r2SCAN+rVV10 gives Sn$_{3}$Br$_{5}$Cl in Cmmm a field gradient Vzz (Cl) of -8.90 ×10²¹ V/m², a field gradient's asymmetry (Cl) of 0.54, a quadrupole coupling size (Cl) of 17.6 MHz and a highest NQR line (Cl) of 9.21 MHz.

DFT (r2SCAN) gives Ti$_{2}$Ta$_{3}$Mo$_{4}$ in P-3m1 a field gradient Vzz (Ti) of 0.11 ×10²¹ V/m², a field gradient's asymmetry (Ti) of 0.00, a quadrupole coupling size (Ti) of 0.676 MHz and a highest NQR line (Ti) of 0.145 MHz.

r2SCAN+rVV10 gives RbLiPb2I6 in R3 a field gradient Vzz (Rb) of 1.46 ×10²¹ V/m², a field gradient's asymmetry (Rb) of 0.00, a quadrupole coupling size (Rb) of 4.73 MHz, a highest NQR line (Rb) of 2.36 MHz and a field gradient Vzz (Li) of 0.00 ×10²¹ V/m².

r2SCAN+U gives CeV$_{3}$(BO$_{3}$)$_{4}$ in R32 a field gradient Vzz (V) of 7.96 ×10²¹ V/m², a field gradient's asymmetry (V) of 0.30, a quadrupole coupling size (V) of 10.0 MHz and a highest NQR line (V) of 2.13 MHz.

DFT (r2SCAN) gives LaPdAl$_{11}$ in C2/m a field gradient Vzz (La) of -1.84 ×10²¹ V/m², a field gradient's asymmetry (La) of 0.55, a quadrupole coupling size (La) of 9.17 MHz and a highest NQR line (La) of 1.90 MHz.

r2SCAN+U predicts that RbCeIn2Cl6 in R3 has a field gradient Vzz (Rb) of 2.73 ×10²¹ V/m², a field gradient's asymmetry (Rb) of 0.00, a quadrupole coupling size (Rb) of 8.81 MHz and a highest NQR line (Rb) of 4.41 MHz.

r2SCAN+rVV10 predicts that Cu$_{2}$CdGeTe$_{2}$Se$_{2}$ in Fmm2 has a field gradient Vzz (Se) of 26.4 ×10²¹ V/m² and a field gradient's asymmetry (Se) of 0.06.

r2SCAN+rVV10 predicts that Ba$_{5}$Au$_{2}$N$_{2}$ in C2/m has a field gradient Vzz (N) of 0.75 ×10²¹ V/m², a field gradient's asymmetry (N) of 0.76, a quadrupole coupling size (N) of 0.373 MHz and a highest NQR line (N) of 0.351 MHz.

r2SCAN+rVV10 gives Rb(H$_{2}$S)(SH) in P-1 a field gradient Vzz (Rb) of -2.62 ×10²¹ V/m², a field gradient's asymmetry (Rb) of 0.16, a quadrupole coupling size (Rb) of 8.45 MHz and a highest NQR line (Rb) of 4.24 MHz.

DFT (r2SCAN) predicts that Ag$_{8}$Ga$_{6}$Sn in R-3 has a field gradient Vzz (Ga) of -3.98 ×10²¹ V/m², a field gradient's asymmetry (Ga) of 0.40, a quadrupole coupling size (Ga) of 16.5 MHz, a highest NQR line (Ga) of 8.45 MHz, a field gradient Vzz (Sn) of -11.9 ×10²¹ V/m² and a field gradient's asymmetry (Sn) of 0.00.

r2SCAN+rVV10 gives TlTaS$_{4}$ in C2/c a field gradient Vzz (Tl) of -8.86 ×10²¹ V/m², a field gradient's asymmetry (Tl) of 0.01, a field gradient Vzz (Ta) of -21.9 ×10²¹ V/m², a field gradient's asymmetry (Ta) of 0.79, a quadrupole coupling size (Ta) of 1682 MHz and a highest NQR line (Ta) of 336 MHz.

DFT (r2SCAN) predicts that CeAc$_{2}$CuS$_{5}$ in Cmc2$_{1}$ has a field gradient Vzz (Cu) of 3.68 ×10²¹ V/m², a field gradient's asymmetry (Cu) of 0.05, a quadrupole coupling size (Cu) of 19.6 MHz and a highest NQR line (Cu) of 9.80 MHz.

DFT (r2SCAN) predicts that MnPd7 in Cmmm has a field gradient Vzz (Mn) of 0.46 ×10²¹ V/m², a field gradient's asymmetry (Mn) of 0.92, a quadrupole coupling size (Mn) of 3.71 MHz and a highest NQR line (Mn) of 0.994 MHz.

DFT (r2SCAN) predicts that Ba$_{2}$Pd$_{3}$AgGe$_{4}$ in P-4m2 has a field gradient Vzz (Ba) of 1.93 ×10²¹ V/m², a field gradient's asymmetry (Ba) of 0.25, a quadrupole coupling size (Ba) of 11.0 MHz, a highest NQR line (Ba) of 5.56 MHz, a field gradient Vzz (Ag) of 4.52 ×10²¹ V/m² and a field gradient's asymmetry (Ag) of 0.00.

DFT (r2SCAN) gives AgInO(SeO$_{4}$) in C2/c a field gradient Vzz (Se) of 1.37 ×10²¹ V/m² and a field gradient's asymmetry (Se) of 0.46.

DFT (r2SCAN) gives Cu$_{4}$Au$_{5}$Ge in P4/mmm a field gradient Vzz (Ge) of 3.67 ×10²¹ V/m², a field gradient's asymmetry (Ge) of 0.00, a quadrupole coupling size (Ge) of 17.4 MHz and a highest NQR line (Ge) of 2.90 MHz.